DFT results

According to r2SCAN, Mo interstitial at the Lomer dislocation in Si [#227] (Burgers vector 1/2⟨110⟩, line along ⟨110⟩, glide plane (001), core structure: 5/7 ring, one defect per 15.4 Å of line) (remark: the crystal between the cell's cores is strongly sheared) has a shortest interatomic distance from Mo in the bulk crystal (charge state 0) of 2.44 Å, a Löwdin partial charge of Mo in the bulk for the 0 charge state of 0.10 e and a bulk defect relaxation volume (q = 0) of 3.0 Å3.